| Formula | Case | Theory | Remark | Stable charge state q at EF = EV (ZnO) [e] | Stable charge q at the ZnO conduction-band edge Fermi level position [e] |
|---|---|---|---|---|---|
| an O vacancy with added H near the interface of amorphous Al2O3 on ZnO(11-20) | 0.5 Å into the amorphous Al2O3 from interface 1 | HISS | one site in one model; shallow levels aren't counted; the passivant doesn't stay bonded at the defect; its depth differs with its charge | 3 | 1 |